According to DFT-PBEsol, interstitial H in a stack of amorphous SiO2 between TaN(001) electrodes with 4.0 more O per nm² (3.2 Å inside the electrode from interface 1, 8.0×10¹³ per cm²) (remark: one site in one model) has a Bader charge of the H atom of -0.46 e. According to LAK, H interstitial in an electrode/dielectric/electrode stack of (001)-oriented monoclinic HfO2 between TiN(111) (within the electrode, d = 2.8 Å from interface 1, 6.3×10¹³ cm^-2) (remark: one site in one model) has a Bader charge of the H atom of -0.44 e.